Calculated properties

At the LAK on r2SCAN geometries level, an In atom (bonded to 5 O at 2.07 to 2.25 Å) in amorphous In-Ga-Zn oxide (In:Ga:Zn = 4:1:1) (defect-free, quenched sample 6) (remark: such values missed their lab check, which had only other elements; a learned potential made the glass) shows a ¹¹⁵In NMR quadrupolar coupling parameter C_Q of 328 MHz.
At the HSE06 on r2SCAN geometries level, an In atom (bonded to 6 O; 2.59 Å from the defect) at interstitial H (charge +1; as a hydroxyl; nearest metals In at 2.6 Å, In at 2.6 Å, In at 2.8 Å, Zn at 2.9 Å and Zn at 3.1 Å) in amorphous oxide of In and Zn in the atomic ratio 1:1 (remark: such values missed their lab check, which had only other elements; a learned potential made the glass) shows a ¹¹⁵In NMR quadrupolar coupling parameter C_Q of 137 MHz.
At the HSE06 on r2SCAN geometries level, an In atom (bonded to 5 O; 3.80 Å from the defect) at interstitial H (charge +1; as a hydroxyl; nearest metals Ga at 2.5 Å, Ga at 2.5 Å, In at 2.8 Å, In at 2.8 Å and Ga at 3.2 Å) in amorphous InGaZnO4 (remark: such values missed their lab check, which had only other elements; a learned potential made the glass; includes a lasting rearrangement of the glass; the sign means little, as η is near 1) shows a ¹¹⁵In NMR quadrupolar coupling parameter C_Q of -139 MHz.
According to LAK on r2SCAN geometries, an In atom (bonded to 5 O; 2.96 Å from the defect) at an O vacancy holding one H (charge +1; as H on metal; the missing O was bonded to 1 In, 1 Ga and 1 Zn; nearest metals Zn at 1.9 Å, In at 2.2 Å, In at 3.0 Å, Zn at 3.1 Å and Zn at 3.1 Å) in amorphous In-Ga-Zn-O (In:Ga:Zn = 2:1:3) (remark: such values missed their lab check, which had only other elements; a learned potential made the glass; includes a lasting rearrangement of the glass) has a ¹¹⁵In NMR quadrupolar coupling parameter C_Q of 238 MHz.